Formula; Space group; System; Theory; Remark; Work function Φ [eV]
C2NiSc(100) surface; P4/nmm; 5.0 Å film; SG4; -; 3.68
Al2NiSr(11-20) surface; R-3m; 12.5 Å film; DFT (PBEsol); -; 3.58
NbPd; P4/mmm; (101) surface, 13.8 Å film; SCAN+rVV10; -; 4.79
FePt2Ti(100) surface; I4/mmm; 3.8 Å film; DFT (PBEsol); doubtful; 4.74
CuRh5(101) surface; P4/mmm; 7.8 Å film; r2SCAN+SOC; -; 4.60
RuTa4(110) surface; I4/m; 15.3 Å film; MGGAC; -; 4.12
H2PdZr2; -; (100) slab, about 8 Å thick; DFT (PBEsol); -; 3.96
AgCu7; -; (100) film, about 7 Å thick; DFT (PBEsol); doubtful; 4.59
zircon-type praseodymium chromate(V); -; (110) facet, 10.2 Å film; DFT (PBEsol); -; 4.57
La2Pd2Pt(001) surface; Immm; 12.1 Å film; r2SCAN+SOC; -; 2.27
TaW2SnS8; Cm; sheet, 2 layers; DFT-LDA; -; 6.11
Au5Zn2Ga2; -; (001) film, about 10 Å thick (on the ordered crystal's own axes), with Pt for the outermost Au; HSE06 hybrid DFT; doubtful; 4.23